First-principles data

r2SCAN+rVV10 run on HfSn4S7Se3 [P1] finished: calculated max. energy gap near E_F = 0.820 eV, calculated occupied-unoccupied gap = 0.820 eV
PBEsol run on Y₆Tl₂SiC [#225] finished: heat of formation = -0.44 eV/atom
PBE run on lithium cesium sulfate (CsLiSO₄) [#173], neutral point defect Oᵢ, 28-atom cell, from the pure elements finished: formation energy = 1.89 eV
PET-OMAD-S (machine-learned potential) run on Y₂ZnSe₄ [#227] finished: heat of formation = -1.50 eV/atom
WC run on CaCrO4 [I41/amd], (110) surface, 10.4 Å film (remark: doubtful) finished: valence band maximum below the vacuum level = 7.25 eV
HSE06@PBE run on ordered SnS₀.₅Se₀.₅ [#38], free-standing 2D crystal, 1 layer (remark: doubtful) finished: calculated energy band gap = 1.53 eV
PBEsol run on TiNi₂Al₃(101̄0) slab [#164], 9.7 Å film (remark: doubtful: it includes the strain energy of another functional's geometry) finished: surface energy σ = 1.50 J m⁻²
PBE run on ordered Mg₀.₅Zn₀.₅O(0 1 0) slab [#26], 5.7 Å film finished: EA = 4.00 eV
PBEsol run on delafossite copper gallium oxide(112̄0) slab, 4.5 Å film finished: valence band maximum below the vacuum level = 4.79 eV
PBEsol run on rhombohedral perovskite lanthanum gallate(112̄0) slab, 5.5 Å film finished: EA = 3.01 eV
PBE run on Gd₄Lu₃ScO₁₂ [#2] finished: calculated density = 8.403 g cm⁻³, average nearest-neighbour interatomic distance = 2.191 Å, a-axis length = 5.625 Å, cell parameter along the b axis = 5.890 Å, unit-cell edge length c = 8.296 Å, mean interatomic distance between scandium and its 6 nearest neighbouring atoms = 2.143 Å
r2SCAN+rVV10 run on Ti2CN [P4/mmm] finished: volume = 9.7 Å^3/atom
EAM (force field) run on TaAl(112̄0) slab [#187], 7.3 Å film finished: surface energy σ = 1.61 J m⁻²
WC run on AuYS₂ [#156] finished: volume = 23.6 Å^3/atom
r2SCAN run on cubic barium chloride(1 1 1) slab, 8.4 Å film finished: valence band maximum below the vacuum level = 7.41 eV
optB88-vdW run on Hf4Zr2TiIrSi8 [Pm] finished: mean density of states in a window of roughly ±0.4 eV centred on E_F = 0.410 states/eV per atom
PBE run on Ru3Ni [Pmmm] (remark: doubtful: it includes the strain energy of another functional's geometry) finished: heat of formation = 0.15 eV/atom
SCAN run on Pt₆GeGaSi [#174] (remark: doubtful: it includes the strain energy of another functional's geometry) finished: mixing energy relative to Pt₆GeSi₂ and Pt₆GeGa₂ in the P6̄ structure = -17.37 meV per atom
PBEsol run on ordered Sn₀.₂₅Si₁.₂₅Ge₀.₅C [#6] (remark: doubtful: it includes the strain energy of another functional's geometry) finished: heat of formation = 0.36 eV/atom
r2SCAN run on ordered Hf₀.₂Zr₀.₈N [#166] finished: mean density of states in a window of roughly ±0.4 eV centred on E_F = 0.312 states/eV per atom
PBEsol run on ordered Cd₀.₅Zn₀.₅Te(112̄0) slab [#160], 4.4 Å film finished: average nearest-neighbour interatomic distance = 2.612 Å, vertical distance between the film's topmost and bottommost nuclei = 2.921 Å, smallest interatomic separation = 2.558 Å
PBE run on 2H-tungsten disulphide, neutral point defect V_W, under +2.4% of biaxial strain in the (0001) plane, 24-atom cell, W-rich (remark: doubtful: it includes the strain energy of another functional's geometry) finished: formation energy = 6.05 eV
LDA run on In₂AlP₂As [#156], point defect Si_As, 1 in 4 (remark: doubtful) finished: net μ_spin per cell = 0.000 Bohr magnetons, highest spin moment of any atom = 0.000 Bohr magnetons
B3LYP run on SnSi5C6 [P31m], neutral C vacancy (site 3 of 3), 36-atom cell finished: calculated occupied-unoccupied gap = 0.000 eV
PBE+D3(BJ) run on TiSnSe₄ [#156] finished: calculated occupied-unoccupied gap = 0.000 eV
LDA run on Sb2S3 [C2/m], sheet, 1 layer finished: calculated energy band gap = 1.26 eV [measured: bulk Sb2S3 (antimonite, Pnma): band gap 1.7 eV]
r2SCAN+D3(BJ)-ATM run on β1-Cu3Al [Fm-3m], neutral Cu vacancy (next to 4 Al and 4 Cu), 32-atom cell finished: mean density of states in a window of roughly ±0.4 eV centred on E_F = 0.270 states/eV per atom
PET-MAD-S 1.6+D3(BJ) (machine-learned potential) run on ordered Sc₀.₃₇₅Ga₀.₁₂₅Al₀.₅N [#166], neutral point defect V_N (next to 3 Al and 3 Sc), 32-atom cell, from the pure elements finished: formation energy = 4.78 eV
vdW-DF-cx run on Zn3InGaO6 [R3m], Mg substituting for In, 1 in 4 (remark: doubtful: a missing or small moment may come from starting with too little spin, or none) finished: net μ_spin per cell = 0.000 Bohr magnetons, highest spin moment of any atom = 0.000 Bohr magnetons
r2SCAN+D3(BJ) run on Bi3SbTe6 [R3m] finished: a-axis length = 4.365 Å, unit-cell edge length c = 62.55 Å
PBEsol run on PbCdTe2 [R-3m], neutral Pb-on-Cd antisite, 28-atom cell finished: mean density of states in a window of roughly ±0.4 eV centred on E_F = 0.141 states/eV per atom
r2SCAN run on CaBi₂ [#63] finished: mean density of states in a window of roughly ±0.2 eV centred on E_F = 0.340 states/eV per atom